Within rev-vdW-DF2, the reaction Ti(CH3)2Cp2* + H* → Ti(CH3)2(Cp)* + CpH* on Si-terminated TiSi(210) (axes b < c < a) (remark: this method puts whole depositions too far uphill) is found to have an energy of reaction with all species adsorbed separately of -0.56 eV. Within RPBE//rev-vdW-DF2, the elementary step Mo(PF3)* → Mo* + PF3* on the Si-terminated Mo5Si3(110) slab (remark: this method puts whole depositions too far uphill; a ligand is bound by another atom than usual) is found to have an energy of reaction with all species adsorbed separately of 0.23 eV. Within rev-vdW-DF2, CH2C(C)O* → CH2CC* + O* on Al/Cu-terminated η2-CuAl(001) (axes b < c < a) (remark: not checked against measurements) is found to have an energy of reaction with all species adsorbed separately of -0.05 eV. Within HSE06-D3(BJ)//r²SCAN+rVV10, the etch step (*N)2Si(OH)2 + H2O(g) → (*N)Si(OH)3 + *NH (H2O breaking the Si-N back bond; once the site has reacted with 1 H2O; the site also has a dative bond to *NH2) on β-Si3N4(0001) with a mixed termination of 6.0 OH nm⁻² and 6.0 NH nm⁻² (A_cell = 1.50 nm²) (remark: not checked against measurements; other bonds change too; the surface is metastable, as it has a lower form) is found to have a reaction energy from separated reactants to product at the most favorable site found of -1.76 eV. The reaction SiH3* → SiH2* + H* (decomposition of an adsorbed fragment; the group's H moves to a surface Ge atom that is three or more bonds from its site, and its Si atom bonds to a surface Ge atom that is two bonds from its site) at the two atoms of one dimer (Ge-SiH3 and Ge-H) on otherwise clean Ge(001)-2×1 with its in-plane lattice constant strained by −3.0% (in-plane supercell area 2.41 nm²) was studied in RPBE//r²SCAN+rVV10 (remark: not checked against measurements; a state with two lone dangling bonds may have a lower, spin-polarized form), where its Δ_rE equals 0.61 eV. Within r²SCAN+rVV10//rev-vdW-DF2, transfer of PF3 from adsorbed Co(PF3) to the Co/Si-terminated CoSi2(110) surface, leaving Co* (remark: this method puts whole depositions too far uphill) is found to have an energy of reaction with all species adsorbed separately of -0.12 eV. The ligand transfer Cl* + Hacnac → acnac* + HCl (acnac = 4-iminopent-2-en-2-olate), which hands acnac to a top Cu atom (originally bonded to 3 Cl) on (110) surface of CuCl (1.60 nm² slab cell) was studied in HSE06-D3(BJ)//r²SCAN+rVV10 (remark: not checked against measurements; the product has a lower form; the whole slab distorted, so it may not be the real surface), where its reaction energy from the separated reactants to the separated products equals 1.68 eV. Within optB88-vdW//rev-vdW-DF2, the elementary step CH3OH* → CH3O* + H* on the Ru(10-15) surface precovered by 1.2 chd nm⁻² (1.69 nm² cell, chd: 1,3-cyclohexadiene) (remark: not checked against measurements) is found to have an energy of reaction with all species adsorbed separately of -0.88 eV.